DFT results

At the MACE-MPA-0+D3(BJ) (machine-learned potential) level, orthorhombic MgSnO2 [Pmm2, no. 25] (Pmm2 atomic arrangement with 75% mixed pairs) (remark: doubtful: it relaxed to a cell whose proportions differ from the given one's by over 8%) shows an enthalpy of formation of -1.95 eV/atom.
At the SevenNet-l3i5 (machine-learned potential) level, tetragonal KAuF4 [I4/mcm, no. 140] shows an enthalpy of formation of -1.83 eV/atom.